First-principles data

With r²SCAN, we obtain for CsMn(CN)3 (space group Fm-3m) a number of electrons in occupied 5p states per Cs atom of 6.0, a band center ε_5p − E_F of occupied Cs states of -9.15 eV, a number of electrons in occupied 3d states per Mn atom of 5.6, a band center ε_3d − E_F of occupied Mn states of -2.83 eV, a number of electrons in occupied 2p states per C atom of 2.5 and a band center ε_2p − E_F of occupied C states of -5.32 eV. Calculations on K3CoO2 (space group Pnma) with r²SCAN yield a number of electrons in occupied 3p states per K atom of 5.9, an occupied K 3p band center relative to the valence band maximum of -14.71 eV, a number of electrons in occupied 3d states per Co atom of 7.5, an occupied Co 3d band center relative to the valence band maximum of -1.66 eV, a number of electrons in occupied 2p states per O atom of 5.2 and an occupied O 2p band center relative to the valence band maximum of -3.34 eV.